AcCdIO₆ [P312] by DFT-r2SCAN → Vzz at the Cd nucleus 8.14 ×10²¹ V/m², Cd-site field-gradient asymmetry parameter 0.00, Vzz at the Ac nucleus -15.1 ×10²¹ V/m², Ac-site field-gradient asymmetry parameter 0.00, Vzz at the I nucleus 0.55 ×10²¹ V/m², I-site field-gradient asymmetry parameter 0.00
brannerite-type MgV₂O₆ [C2/m] by DFT-r2SCAN → average Mg Bader charge 1.78 e, average V Bader charge 2.32 e, average O Bader charge -1.07 e
rubidium gallium protactinium chloride RbGaPaCl₆ [P3̄1c] by r²SCAN+rVV10 → number of 4p electrons per rubidium atom in filled states 6.0, VBM-referenced center of mass of the occupied Rb 4p partial DOS -11.27 eV, number of 4s electrons per gallium atom in filled states 2.0, VBM-referenced center of mass of the occupied Ga 4s partial DOS -4.43 eV, number of 4p electrons per gallium atom in filled states 0.7, number of 6d electrons per protactinium atom in filled states 2.2
L12 AgAu₃ [Pm3̄m] by DFT-r2SCAN → CIE L* 88, a* value 9, b* coordinate in CIELAB colour space 32, CIELAB chroma 34
indium neptunium chloride In₂NpCl₆ [P4₂/mnm] by r²SCAN+U → largest sphere-integrated spin magnetisation 2.90 Bohr magnetons, E(best non-AM order) − E(best AM order) -0.4 meV per magnetic atom
sodium aluminum oxide Na₅AlO₄ [Pbca] by DFT-r2SCAN → conduction-band density-of-states effective mass 0.42 mₑ, effective density of states for electrons at T = 300 K 6.9e+18 cm⁻³, energy of the next conduction band above the lowest one 0.45 eV, hole effective mass mh* 26 mₑ, m*_DOS,h 25 mₑ, valence-band effective DOS at 300 K 3.1e+21 cm⁻³
Zr-Ni-Ir-Ga compound Zr₃NiIr₂Ga₃ [P6̄2m] by DFT-r2SCAN → (ρλ)_max (worst transport axis) 109 ×10⁻¹⁶ Ω m²
Zr-Pd-Ga compound Zr₂Pd₂Ga₃ [C2/m] by DFT-r2SCAN → formation enthalpy -0.68 eV/atom
Ag-Zn-Ga compound Ag₃Zn₈Ga₂ [R3̄m] by DFT-r2SCAN → (ρλ)_max (worst transport axis) 15.0 ×10⁻¹⁶ Ω m²
C₁₂H₁₁N₅O₂S [Pc] by r²SCAN+rVV10 → theoretical Eg^dir 1.74 eV
ordered LaGa₀.₅Al₃.₅ [P4̄m2] by DFT-r2SCAN → absorptive part ε2 of the interband dielectric function averaged from 800 to 2500 nm 48
Ti-Rh-In compound Ti₂Rh₃In₂ [R3̄m] by DFT-r2SCAN → unscreened intraband plasma energy 3.38 eV, lowest principal unscreened plasma frequency 3.13 eV, ħω of the lowest plasmon 12.00 eV, solar absorptance of an opaque sample 48 %, fraction of daylight transmitted by a 10-nm-thick film 23 %, width of the hyperbolic region 0.00 eV